Computed values

Calculations on Ag$_5$Pt (Cmmm, No. 65) with r²SCAN yield a lowest optical phonon at the zone centre (negative if imaginary) of 92.89 cm⁻¹. With HSE, we obtain for CdZn$_4$SeTe$_4$ (R3m, No. 160) (-1.2% biaxial strain parallel to (10$\bar{1}$0)) a lowest optical phonon at the zone centre (negative if imaginary) of 26.48 cm⁻¹. With SevenNet-l3i5 (machine-learned potential), we obtain for Er2AsO2 (I4/mmm) a formation energy of -2.74 eV per atom. Calculations on Zn2AlBiO6 (R3) (-2% biaxial strain in the (11-20) plane) with HSE yield a calculated band gap of 2.49 eV. With DFT-LDA, we obtain for BaPdInGa (R3m, No. 160) a density of states within about 0.2 eV of the Fermi level of 0.740 states/eV per atom and a mean Fermi velocity of 4.154 10⁵ m/s. Calculations on K$_3$InI$_4$ (I4/mmm, No. 139) (uniaxial [100] strain of +2%) with GGA-PBEsol yield an energy relative to the unstrained cell of 1.566 meV/atom and a uniaxial stress, positive in tension of 0.570 GPa. With DFT-LDA, we obtain for ordered MgSe$_{0.5}$Te$_{0.5}$ (P3m1, No. 156) (-1.5% biaxial strain parallel to (0001)) a calculated band gap of 1.65 eV. With r²SCAN, we obtain for KRbLaYTe$_4$ (P2/m, No. 10) (+1.6% biaxial strain parallel to (001)) a lowest optical phonon at the zone centre (negative if imaginary) of 48.07 cm⁻¹. Calculations on ZrOTe (P4/nmm) with GGA-PBEsol yield a shear modulus (Hill average) of 35.47 GPa, a Young's modulus (Hill average) of 86.45 GPa, an elastic constant C11 of 210.5 GPa, an elastic constant C12 of 62.18 GPa and an elastic constant C13 of 11.87 GPa. Calculations on Mn$_2$NiPt$_9$ (P$\bar{3}$m1, No. 164) with GGA-PBEsol yield a lattice constant a of 5.453 Å, a lattice constant c of 6.686 Å, a density of 18.56 g/cm³, a mean distance to the nearest neighbour of 2.717 Å, a shortest distance from Ni to its first shell of neighbours of 2.721 Å and a longest distance from Ni to its first shell of neighbours of 2.726 Å. Calculations on Ba$_2$SH$_2$ (I4/mmm, No. 139) with DFT-LDA yield a hole mass (harmonic mean over directions) of 0.673 m_e. With MS-PBEl, we obtain for LiGaSTe (I2$_1$2$_1$2$_1$, No. 24) a volume of 25.1 Å³ per atom.